Ag3AuO2 [R-3m] was studied in r²SCAN, where its vibrational free energy (50 K) equals 38 meV/atom, its vibrational free energy (100 K) equals 30 meV/atom, its vibrational free energy (200 K) equals 2 meV/atom, its vibrational free energy (298 K) equals -35 meV/atom, its vibrational free energy (600 K) equals -189 meV/atom and its vibrational free energy (1000 K) equals -450 meV/atom.